Simulation summary

AM05 gives magnesium orthostannate (Pbam, orthorhombic) (lattice parameters set to Cd2SnO4 values) a computed Eg of 2.2 eV.

PBEsol gives Nb2Ta3TiC6 (P3m1, trigonal) a lowest zone-centre optic mode frequency (negative when imaginary) of 88.38 1/cm, a basal-plane resistivity due to electron-phonon scattering at 300 K of 18.82 μΩ cm, a ρc (phonon-limited, 300 K) of 19.33 μΩ cm, a λ of 0.678 and a 300 K electron mean free path of 4.680 nm.

r2SCAN predicts that PtZn2Ge (P63/mmc) has a formation enthalpy of -0.3 eV atom⁻¹.

rev-vdW-DF2 gives Bi2TiZr3P2 (P3m1, trigonal) a computed Eg of 0.0 eV.

SevenNet-0 (machine-learned potential) gives AlGa4P2Sb3 (R3m, rhombohedral) a C44 of 13.17 GPa, a Poisson's ratio (Voigt–Reuss–Hill average) of 0.342, an empirically estimated Vickers hardness of 2.568 GPa, an aggregate compressional wave velocity VP of 3.875 km s⁻¹, a polycrystalline transverse sound velocity of 1.897 km s⁻¹ and a ΘD (elastic) of 214.8 K.

r2SCAN gives NbSiAs (P4/nmm, tetragonal) (under biaxial strain of -2% in the (110) plane) a λ of 0.176 and a 300 K electron mean free path of 13.13 nm.

HSE06 predicts that Pt5Mn (P4/mmm, tetragonal) (remark: not the ground state) has a formation enthalpy of -0.3 eV atom⁻¹.

PBEsol+SOC gives W3Hf (P4/mmm, tetragonal) (lattice parameters set to HfNb3 values) a D(E) averaged from about 0.2 eV below to about 0.2 eV above EF of 0.993 states/eV per atom and an average vF of 4.498 10⁵ m/s.

r2SCAN predicts that Cs3Ag3Sb2 (R-3m) has a formation enthalpy of -0.4 eV atom⁻¹.

r2SCAN predicts that In2Ga2N3As (Cm, monoclinic) has a D(E) averaged from about 0.2 eV below to about 0.2 eV above EF of 0.108 states/eV per atom.

AK13 predicts that Ca4Po3Te (Pm-3m) (+2.4% biaxial strain in the (001) plane) has an average ε∞ of 5.888 and a zero-frequency electronic refractive index (directional average) of 2.426.

PET-OMAD-S (machine-learned potential) gives SrMgAl2Ge2 (P-3m1) a lowest zone-centre optic mode frequency (negative when imaginary) of 110.5 1/cm.